DFT results

Compound, System, Functional, Remark, Result
gallium dangling bond back-bonded to three nitrogen atoms near the interface of SiO2 on polar GaN faces, "0.7 Å into the GaN from interface 1, the Ga face, (0001), of GaN against SiO2, total charge 0, reaction: among the atoms of Ga-H + H′2, a step that breaks Ga-O, Ga-H and H-H and forms Ga-H and H-H", r2SCAN + transition-state theory with a kT/h prefactor, one path at one site in one model; a more direct path may be much lower; not checked against measurements, log10 of the zero-point-corrected forward rate per second (at 125 °C) 2.1; log10 of the zero-point-corrected forward rate per second (at 400 °C) 6.7
"a C dangling bond (backed by three Si, a C adatom over a second-layer C) near the interface of nitrided SiO2 on the polar faces of 4H-SiC", "0.5 Å into the amorphous SiO2 from interface 1, the Si face, (0001), of 4H-SiC against nitrided SiO2, total charge -1, reaction: C-H + H in a bond of the channel → bare C + H2", HISS + transition-state theory with a kT/h prefactor, one path at one site in one model; the bonds that change differ from those named; a lower spin state wasn't relaxed; the same calculation in HSE06 missed its lab check, log10 of the zero-point-corrected forward rate per second (at 125 °C) -44.0; log10 of the zero-point-corrected forward rate per second (at 400 °C) -20.5; log10 of the zero-point-corrected reverse rate per second (at 125 °C) 2.9; log10 of the zero-point-corrected reverse rate per second (at 400 °C) 7.2
N DB with two Al back bonds and one Ga back bond near the SiO2/Al0.25Ga0.75N interfaces on the polar faces, "0.8 Å into the Al0.25Ga0.75N from interface 2, the N face, (000-1), of Al0.25Ga0.75N against SiO2, total charge 0, reaction: N-H + H′2 → N-H′ + HH′", r2SCAN+rVV10 + transition-state theory with a kT/h prefactor, one path at one site in one model; not checked against measurements, log10 of the zero-point-corrected forward rate per second (at 125 °C) -5.3; log10 of the zero-point-corrected forward rate per second (at 400 °C) 2.4; log10 of the zero-point-corrected reverse rate per second (at 125 °C) -5.3; log10 of the zero-point-corrected reverse rate per second (at 400 °C) 2.4
C3≡Si• dangling bond near the Al2O3/4H-SiC(0001) interface, "0.9 Å into the 4H-SiC from interface 1, the Si face, (0001), of 4H-SiC against Al2O3, total charge -1, reaction: among the atoms of Si-H + H in a bond of the channel, a step that breaks C-H, Si-H, O-Al and Al-O and forms Si-C, Si-H, O-Al, Al-O, Al-H, Al-O, O-Al and Al-H", HISS + transition-state theory with a kT/h prefactor, "one path at one site in one model; a more direct path may be much lower; more than one step, with one saddle converged; not checked against measurements", log10 of the zero-point-corrected forward rate per second (at 125 °C) -0.1; log10 of the zero-point-corrected forward rate per second (at 400 °C) 5.4; log10 of the zero-point-corrected reverse rate per second (at 125 °C) -34.4; log10 of the zero-point-corrected reverse rate per second (at 400 °C) -14.8
"trivalent Si (one dangling bond, neighbors Ge, O and Si) near the interface between SiO2 and (001)-oriented Si0.5Ge0.5 epitaxially strained to Si", "0.7 Å into the Si0.5Ge0.5 from interface 2, total charge 0, reaction: Si-H → bare Si + H on a nearby anion", r2SCAN + transition-state theory with a kT/h prefactor, one path at one site in one model; the same calculation in HSE06 missed its lab check, log10 of the zero-point-corrected forward rate per second (at 125 °C) -26.5; log10 of the zero-point-corrected forward rate per second (at 400 °C) -10.1; log10 of the zero-point-corrected reverse rate per second (at 125 °C) 8.1; log10 of the zero-point-corrected reverse rate per second (at 400 °C) 10.3
a Ge dangling bond (backed by three Si) near the interface of SiO2 on relaxed Si0.75Ge0.25(001), "0.5 Å into the Si0.75Ge0.25 from interface 2, total charge 0, reaction: Ge• + HF → Ge-F + H", r2SCAN+rVV10 + transition-state theory with a kT/h prefactor, one path at one site in one model; not checked against measurements, log10 of the zero-point-corrected forward rate per second (at 125 °C) -7.8; log10 of the zero-point-corrected forward rate per second (at 400 °C) 0.9; log10 of the zero-point-corrected reverse rate per second (at 125 °C) 8.5; log10 of the zero-point-corrected reverse rate per second (at 400 °C) 10.5
vacant O site near the boundary between HfO2/SiO2 and a Si0.75Ge0.25(001) layer constrained to the in-plane Si lattice constant, "0.3 Å into the Si0.75Ge0.25 from interface 1, the upper (001) face of Si0.75Ge0.25 against SiO2, total charge 0, reaction: Si-Si + H2 → Si-H + H-Si", r2SCAN+rVV10 + transition-state theory with a kT/h prefactor, one path at one site in one model; not checked against measurements, log10 of the zero-point-corrected forward rate per second (at 125 °C) -16.6; log10 of the zero-point-corrected forward rate per second (at 400 °C) -4.3; log10 of the zero-point-corrected reverse rate per second (at 125 °C) -5.5; log10 of the zero-point-corrected reverse rate per second (at 400 °C) 2.3
•Si≡Si3 defect near the HfSiO4/Si(001) interface, "0.6 Å into the Si from interface 1, the upper (001) face of Si against HfSiO4, total charge 0, reaction: Si-H + H′2 → Si-H′ + HH′", HSE06 + transition-state theory with a kT/h prefactor, one path at one site in one model; this method missed its lab check, log10 of the zero-point-corrected forward rate per second (at 125 °C) -7.6; log10 of the zero-point-corrected forward rate per second (at 400 °C) 1.0; log10 of the zero-point-corrected reverse rate per second (at 125 °C) -7.6; log10 of the zero-point-corrected reverse rate per second (at 400 °C) 1.0
a Ga dangling bond (backed by three N) near the interface of HfO2 on GaN(0001), "0.7 Å into the GaN from interface 1, the Ga face, (0001), of GaN against HfO2, total charge 0, reaction: Ga• + HF → Ga-F + H", HISS + transition-state theory with a kT/h prefactor, "one path at one site in one model; the released atom ends up bonded, not free; not checked against measurements", log10 of the zero-point-corrected forward rate per second (at 125 °C) 5.2; log10 of the zero-point-corrected forward rate per second (at 400 °C) 8.6
a regular O atom near the interface of amorphous SiO2 on β-Ga2O3(-201), "0.4 Å into the amorphous SiO2 from interface 1, total charge +1, reaction: O-H → H on another O, sought towards the channel's middle", HISS + transition-state theory with a kT/h prefactor, one path at one site in one model; the reactants have a lower arrangement; not checked against measurements, log10 of the zero-point-corrected forward rate per second (at 125 °C) -1.1; log10 of the zero-point-corrected forward rate per second (at 400 °C) 4.8
an O vacancy near the interface of orthorhombic HfO2(100) on amorphous SiO2, "0.7 Å into the orthorhombic HfO2 from interface 1, total charge +2, reaction: H in the O vacancy + H on a nearby anion → the vacancy + H2", r2SCAN + transition-state theory with a kT/h prefactor, one path at one site in one model; not checked against measurements, log10 of the zero-point-corrected forward rate per second (at 125 °C) 1.4; log10 of the zero-point-corrected forward rate per second (at 400 °C) 6.3; log10 of the zero-point-corrected reverse rate per second (at 125 °C) 10.6; log10 of the zero-point-corrected reverse rate per second (at 400 °C) 11.8
an O vacancy near the interface of GeO2 on Ge(001), "0.6 Å into the amorphous GeO2 from interface 1, total charge 0, reaction: among the atoms of Ge-Ge + HCl, a step that breaks Ge-Ge and O-H and forms Ge-Cl, Ge-O, Ge-H and Ge-O", RPBE + transition-state theory with a kT/h prefactor, one path at one site in one model; a more direct path may be much lower; may include a change elsewhere in the stack; not checked against measurements, log10 of the zero-point-corrected forward rate per second (at 125 °C) 9.6; log10 of the zero-point-corrected forward rate per second (at 400 °C) 11.2; log10 of the zero-point-corrected reverse rate per second (at 125 °C) -8.5; log10 of the zero-point-corrected reverse rate per second (at 400 °C) 0.5
regular silicon–nitrogen bond near the interface of Si3N4 on the polar faces of Al0.25Ga0.75N, "1.1 Å into the amorphous Si3N4 from interface 2, the N face, (000-1), of Al0.25Ga0.75N against Si3N4, total charge 0, reaction: Si-N + HF → Si-F + H-N", HSE06 + transition-state theory with a kT/h prefactor, one path at one site in one model; the bonds that change differ from those named; may include a change elsewhere in the stack; not checked against measurements, log10 of the zero-point-corrected forward rate per second (at 125 °C) -25.8; log10 of the zero-point-corrected forward rate per second (at 400 °C) -9.7; log10 of the zero-point-corrected reverse rate per second (at 125 °C) -30.5; log10 of the zero-point-corrected reverse rate per second (at 400 °C) -12.6
O dangling bond on an O with a single Hf neighbor near the interface of amorphous HfO2 on single-layer MoS2, "1.4 Å into the amorphous HfO2 from interface 1, total charge 0, reaction: O-H + H′2 → O-H′ + HH′", r2SCAN+rVV10 + transition-state theory with a kT/h prefactor, "one path at one site in one model; more than one step, with one saddle converged; not checked against measurements", log10 of the zero-point-corrected forward rate per second (at 125 °C) -0.6; log10 of the zero-point-corrected forward rate per second (at 400 °C) 5.1; log10 of the zero-point-corrected reverse rate per second (at 125 °C) -0.6; log10 of the zero-point-corrected reverse rate per second (at 400 °C) 5.1
regular aluminum–oxygen bond near the interface of amorphous Al2O3 on SnO(001), "0.4 Å into the amorphous Al2O3 from interface 1, total charge 0, reaction: Al-O + H2O → Al-OH + H-O", r2SCAN+rVV10 + transition-state theory with a kT/h prefactor, one path at one site in one model; may include a change elsewhere in the stack; not checked against measurements, log10 of the zero-point-corrected forward rate per second (at 125 °C) 10.1; log10 of the zero-point-corrected forward rate per second (at 400 °C) 11.5; log10 of the zero-point-corrected reverse rate per second (at 125 °C) -1.3; log10 of the zero-point-corrected reverse rate per second (at 400 °C) 4.7
Si DB with Si_2O backbonding near the HfO2/Si(001) interface, "0.6 Å into the Si from interface 2, the lower (001) face of Si against HfO2, total charge 0, reaction: Si-H + H2O → Si-OH + H2", r2SCAN+rVV10 + transition-state theory with a kT/h prefactor, one path at one site in one model; not checked against measurements, log10 of the zero-point-corrected forward rate per second (at 125 °C) -6.7; log10 of the zero-point-corrected forward rate per second (at 400 °C) 1.5; log10 of the zero-point-corrected reverse rate per second (at 125 °C) -19.4; log10 of the zero-point-corrected reverse rate per second (at 400 °C) -6.0
Si DB with Si_2O backbonding near the Al2O3/Si(001) interface, "0.6 Å into the Si from interface 1, the upper (001) face of Si against Al2O3, total charge -1, reaction: Si-H → H in one of that atom's back bonds", HSE06 + transition-state theory with a kT/h prefactor, "one path at one site in one model; a carrier stays in the bands, so the reacting atoms have another charge; this method missed its lab check", log10 of the zero-point-corrected forward rate per second (at 125 °C) -12.5; log10 of the zero-point-corrected forward rate per second (at 400 °C) -1.9
regular Si–N bond near the nitrided SiO2/Si(110) interface, "0.2 Å into the amorphous SiO2 from interface 1, total charge 0, reaction: Si-N + H2 → Si-H + H-N", HISS + transition-state theory with a kT/h prefactor, one path at one site in one model; may include a change elsewhere in the stack; not checked against measurements, log10 of the zero-point-corrected forward rate per second (at 125 °C) -2.0; log10 of the zero-point-corrected forward rate per second (at 400 °C) 4.3; log10 of the zero-point-corrected reverse rate per second (at 125 °C) -11.9; log10 of the zero-point-corrected reverse rate per second (at 400 °C) -1.5